Computed values

Calculations on Al_Hf–V_O pair at the 180° (110) DW in polar o-phase HfO2 (Pca2_1) (with the tetragonal pattern reversed and the polar layers in register, charge +1, defect at (0, 0, 0) and (0.25, -0.25, 0.25) of the non-polar parent's cell, 3-fold O site, one defect per 73 Å² of wall, wall moving with oxygen crossing the cation plane) with LDA on r²SCAN+rVV10 geometries (remark: not checked against measurements; depends on the cell's width; an upper bound; uncorrected for its images' field, which can attract the wall) yield an activation energy for the domain wall to step through the defect (easier direction) of 0.274 eV, a domain-wall step barrier through the defect, harder direction of 0.870 eV, an overall energy barrier for the domain wall to pass the defect, easier direction of 0.983 eV and an overall DW propagation barrier across the defect site (harder direction) of 0.983 eV.
Calculations on Sc in place of Al paired with O in place of N at the 180° domain wall on (11-20) in wurtzite AlN (the armchair inversion boundary, charge +1, defect at (0.333, 0.667, 0) and (0.333, 0.667, -0.5) of the non-polar parent's cell, one defect per 107 Å² of wall, wall moving held flat) with PBEsol on r²SCAN+rVV10 geometries (remark: not checked against measurements; uncorrected for its images' field, which can attract the wall) yield an activation energy for the domain wall to step through the defect (easier direction) of 1.521 eV, a domain-wall step barrier through the defect, harder direction of 1.666 eV, an overall energy barrier for the domain wall to pass the defect, easier direction of 2.000 eV and an overall DW propagation barrier across the defect site (harder direction) of 2.234 eV.
Calculations on wurtzite AlN with B replacing Al at the 180° domain wall on (21-30) (defect of charge 0, one per 82 Å² of domain wall, +2% biaxial strain at right angles to the polar axis, IDB* advancing by moving its pre-existing kinks (one every 2½ cells)) with LDA on r²SCAN+rVV10 geometries (remark: not checked against measurements) yield an activation energy for the domain wall to step through the defect (easier direction) of 0.656 eV, a domain-wall step barrier through the defect, harder direction of 0.661 eV, an overall energy barrier for the domain wall to pass the defect, easier direction of 0.899 eV, an overall DW propagation barrier across the defect site (harder direction) of 0.900 eV and a clean-wall barrier for an equal wall area of 0.779 eV.
With PBEsol on r²SCAN+rVV10 geometries, we obtain for In in place of Al at the 180° domain wall on (11-20) in wurtzite AlN (the armchair inversion boundary, charge 0, one defect per 107 Å² of wall, wall moving held flat) (remark: not checked against measurements) an activation energy for the domain wall to step through the defect (easier direction) of 1.837 eV, a domain-wall step barrier through the defect, harder direction of 1.837 eV, an overall energy barrier for the domain wall to pass the defect, easier direction of 2.067 eV, an overall DW propagation barrier across the defect site (harder direction) of 2.067 eV and a clean-wall barrier for an equal wall area of 1.873 eV.
Calculations on B substituting for Al paired with O substituting for N at the 180° domain wall on (10-10) in wurtzite AlN (IDB* zigzag wall, q = +1, defect sites (0.333, 0.667, 0) and (0.333, 0.667, -0.5) in the paraelectric reference cell, 93 Å² of wall per defect, wall kept planar as it moves) with HSE06 on r²SCAN+rVV10 geometries (remark: not checked against measurements; uncorrected for its images' field, which can attract the wall) yield an activation energy for the domain wall to step through the defect (easier direction) of 2.096 eV, a domain-wall step barrier through the defect, harder direction of 2.323 eV, an overall energy barrier for the domain wall to pass the defect, easier direction of 3.071 eV and an overall DW propagation barrier across the defect site (harder direction) of 3.656 eV.
With PBEsol on r²SCAN+rVV10 geometries, we obtain for a vacancy of oxygen at the 180-degree domain wall on (110) in polar orthorhombic (Pca21) Hf0.5Zr0.5O2 (with the tetragonal pattern reversed and the polar layers in register, cations ordered in planes that alternate along c, charge +2, defect at (0.25, 0.75, 0.25) of the non-polar parent's cell, 3-fold O site, one defect per 74 Å² of wall, wall moving with oxygen crossing the cation plane) (remark: not checked against measurements; depends on the cell's width; a lower path may be missing; uncorrected for its images' field, which can attract the wall) an activation energy for the domain wall to step through the defect (easier direction) of 0.246 eV, a domain-wall step barrier through the defect, harder direction of 1.059 eV, an overall energy barrier for the domain wall to pass the defect, easier direction of 1.022 eV and an overall DW propagation barrier across the defect site (harder direction) of 1.059 eV.
Calculations on the Ta_Nb defect at the (11-20) 180° domain wall in R3c LiNbO3 (Y-type wall, q = 0, defect at (0, 0, 0) in the rhombohedral cell of the paraelectric parent, 82 Å² of wall per defect) with r²SCAN on r²SCAN+rVV10 geometries (remark: not checked against measurements) yield an activation energy for the domain wall to step through the defect (easier direction) of 0.178 eV, a domain-wall step barrier through the defect, harder direction of 0.179 eV, an overall energy barrier for the domain wall to pass the defect, easier direction of 0.256 eV, an overall DW propagation barrier across the defect site (harder direction) of 0.256 eV and a clean-wall barrier for an equal wall area of 0.214 eV.
With r²SCAN+rVV10, we obtain for wurtzite AlN with O replacing N at the 180° domain wall on (10-10) (zigzag IDB* held planar during migration, -2% biaxial strain normal to the polar axis, one defect in charge state +1 per 92 Å² of boundary) (remark: not checked against measurements; uncorrected for its images' field, which can attract the wall) an activation energy for the domain wall to step through the defect (easier direction) of 3.570 eV, a domain-wall step barrier through the defect, harder direction of 3.823 eV, an overall energy barrier for the domain wall to pass the defect, easier direction of 3.970 eV and an overall DW propagation barrier across the defect site (harder direction) of 4.019 eV.
With LDA on r²SCAN+rVV10 geometries, we obtain for Mg substituting for Zn paired with an O vacancy at the 180° domain wall on (21-30) in wurtzite ZnO (IDB* model, kink interval 2½ cells, step mechanism: kink motion, charge: 0, sites: (0.333, 0.667, 0) and (0.333, 0.667, -0.5) in nonpolar parent cell coordinates, wall area per defect: 89 Å²) (remark: not checked against measurements) an activation energy for the domain wall to step through the defect (easier direction) of 0.160 eV, a domain-wall step barrier through the defect, harder direction of 0.431 eV, an overall energy barrier for the domain wall to pass the defect, easier direction of 0.630 eV, an overall DW propagation barrier across the defect site (harder direction) of 1.088 eV and a clean-wall barrier for an equal wall area of 0.524 eV.
Calculations on wurtzite AlN with Ge replacing Al at the 180° domain wall on (10-10) (zigzag inversion domain boundary (IDB*), charge state q = +1, one defect per 185 Å² of wall, planar wall motion) with r²SCAN on r²SCAN+rVV10 geometries (remark: not checked against measurements; uncorrected for its images' field, which can attract the wall) yield an activation energy for the domain wall to step through the defect (easier direction) of 6.033 eV, a domain-wall step barrier through the defect, harder direction of 6.163 eV, an overall energy barrier for the domain wall to pass the defect, easier direction of 6.150 eV and an overall DW propagation barrier across the defect site (harder direction) of 6.167 eV.
Calculations on a vacancy of Pb paired with a vacancy of O at the 180° domain wall on (100) in tetragonal PbTiO3 (biaxially clamped to SrTiO3 along a and b, one defect of charge 0 per 65 Å² of wall, on sites (0, 0, 0) and (-0.5, 0, -0.5) of the nonpolar prototype cell, wall translated as a flat plane) with r²SCAN on r²SCAN+rVV10 geometries (remark: not checked against measurements) yield an activation energy for the domain wall to step through the defect (easier direction) of 0.275 eV, a domain-wall step barrier through the defect, harder direction of 0.636 eV, an overall energy barrier for the domain wall to pass the defect, easier direction of 0.602 eV, an overall DW propagation barrier across the defect site (harder direction) of 1.038 eV and a clean-wall barrier for an equal wall area of 0.331 eV.
With r²SCAN on r²SCAN+rVV10 geometries, we obtain for V_N at a (10-10) 180° domain wall in wurtzite GaN (zigzag inversion domain boundary (IDB*), charge state q = +1, one defect per 99 Å² of wall, planar wall motion) (remark: not checked against measurements; uncorrected for its images' field, which can attract the wall) an activation energy for the domain wall to step through the defect (easier direction) of 2.928 eV, a domain-wall step barrier through the defect, harder direction of 3.137 eV, an overall energy barrier for the domain wall to pass the defect, easier direction of 3.673 eV and an overall DW propagation barrier across the defect site (harder direction) of 3.685 eV.